DFT results

When the gas-phase dissociative electron attachment e⁻ + AlCl(NHMe) → AlCl + NHMe⁻ is calculated with B2GP-PLYP-D3(BJ)//ωB97X-D3(BJ) (remark: not checked against measurements), the thermochemical threshold E_th(0 K) is 1.85 eV.

When gaseous CuFCl (name: chlorofluorocopper) is calculated with ωB97M-V//ωB97X-D3(BJ) (remark: not checked against measurements), the vertical electron affinity (VEA) is 3.76 eV, the electron affinity E(optimized neutral) − E(optimized anion) is 3.82 eV and the vertical electron detachment energy of the anion is 3.96 eV.

We ran r2SCAN ΔSCF on r2SCAN+rVV10 geometries on an N atom (in C8H25HfN4; bonded to H, 2 C and Hf; donating an H bond to O) of reacted Hf(NMe2)4 (turned into C8H25HfN4 (with H from the slab, on Hf and O)) on HfO2 (amorphous, 6.7 surface OH per nm²) (adsorbed at a surface density of 0.84 × 10¹⁴ per cm²) (remark: its lab check passed, but had no case like this; one small patch, and a learned potential made the glass; other products may be lower) and found that its N 1s binding energy (referenced to the vacuum level of the adsorbate-free surface, calibrated to one measured line) is 404.40 eV.

When a C atom (in C6H18HfN3; bonded to 3 H and N; one of 6 alike) of the adsorbed product of the step Si-H* + Hf(NMe2)4 → Si-Hf(NMe2)3* + HNMe2 on Si0.5Ge0.5(100)-(2×1), with one H on each dimer atom (coverage 0.82 per nm²) is calculated with r2SCAN ΔSCF on r2SCAN+rVV10 geometries (remark: not checked against measurements; one random arrangement of the alloy; the product may have lower forms), the C 1s core-level shift with respect to C bound to 3 H and N in gas-phase Hf(NMe2)4 is -0.18 eV, the C 1s BE shift due to initial-state effects, relative to C with bonds to 3 H and N in Hf(NMe2)4 vapor is 0.86 eV and the C 1s final-state shift referenced to C bonded to 3 H and N in gaseous TDMAHf is -1.04 eV.

We ran HSE on the Si vacancy (VSi) in sinoite (Si2N2O) (charge -1, spin 1/2, about C1 symmetry, nucleus: Si with 2 O at 1.66 to 1.81 Å and 3 N at 1.81 to 2.01 Å, part of the defect, 3.55 Å from the atom with the most spin) (remark: this charge is never the stable one; the isotropic part lacks core polarization) and found that its isotropic HFCC of ²⁹Si is 0.35 MHz and its A_dip(²⁹Si) (A∥ = A_iso + 2A_dip) is -0.31 MHz.

When Si–N bond cleavage in Si(OH)3-NHBH2 (a cluster model of SiBN) by HF together with H3O⁺ in aqueous solution (explicit solvation by 3 extra waters, 1 molar etchant in preassociated form, associative channel) is calculated with r2SCAN-D4/SMD//B3LYP-D4 (remark: this method missed its lab check; in ωB97M-V/SMD it lies below a neighboring minimum, so is no barrier from that side), the G_rel of the 3rd TS (H transfer, T = 25 °C, zero at separated reactants) is 51.1 kJ mol⁻¹ and the fourth transition-state free energy with respect to infinitely separated reactants (silicon–nitrogen bond cleavage, 25 °C) is 22.0 kJ mol⁻¹.

We ran optB88-vdW//rev-vdW-DF2 on chlorine abstraction from CpTiCl3* by AlI2* to yield CpTiCl2* and AlClI2* on the Al-terminated (110) surface of γ-TiAl (remark: the same calculation in rev-vdW-DF2 missed its lab check; the saddle is only one stage's, and another may be higher; DFT didn't follow the whole path; further bonds break past the saddle) and found that its E_TS − E_IS, with the reactants adsorbed separately as the initial state is 0.21 eV.

When OH on O-precovered Rh(211) (7.5 O/nm²) (lateral cell area: 1.07 nm²) is calculated with rev-vdW-DF2 (remark: this method missed its lab check on clean surfaces), the ΔE_f [H2O(g)/H2(g) reference] is -0.09 eV and the shift in adsorption energy vs. the clean surface (positive if weaker) is 0.49 eV.